formula & case & functional & remark & number of electrons transferred from the defect to the electrode (Bader) \\
\hline
O vacancy in a stack of amorphous HfO$_2$ sandwiched between TiN(001) electrodes & at interface 2, 2.2 Å away from the last atomic plane of the electrode, bonded to 3×Hf and 1×Ti, 8.6×10¹³ cm⁻² & LAK & one site in one model; the defect moves or rebonds away from this site & 1.12 \\